First-principles data

Crystal & Space group & System & Theory & Remark & Result \\
\hline
Al$_{3}$Cr & P6$_{3}$/mmc, #194 & (0001) surface plane, t$_{film}$ = 9.1 Å & PBEsol+SOC & - & magnetic moment 0.44 μ_B/atom \\
Nb5W4Al & P4/mmm & (101) surface, 6.4 Å film & r2SCAN meta-GGA & - & nearest-neighbor distance averaged over all atoms 2.640 Å; extent of the slab's atomic coordinates along the surface normal 5.563 Å; shortest interatomic distance 2.562 Å \\
Ba$_{2}$NiRh & R3m, #160 & (11-20) surface plane, t$_{film}$ = 8.5 Å & HSE06 hybrid DFT & doubtful: it includes the strain energy of another functional's geometry & surface formation energy 0.40 J/m2 \\
Al$_{5}$Ti$_{2}$ & C2/m, #12 & - & r2SCAN-L & doubtful: it includes the strain energy of another functional's geometry & heat of formation -0.21 eV atom⁻¹ \\